DFT results

DFT (LDA) gives Si substituting for Sn in NpIrSn (P-62m) (1 in 9) a density of states within about 0.4 eV of the Fermi energy of 2.180 states/eV per atom, a spin polarisation of the electronic states near the Fermi level of 82.79 %, a total magnetic moment per cell of 29.86 μ_B and a maximum atom-resolved spin moment of 3.239 μ_B. DFT-r2SCAN predicts that Pb3Sn2SeTe4 (#139) (remark: doubtful: the gap is so narrow that the bands may be inverted) has an average electron effective mass of 0.18 m_0.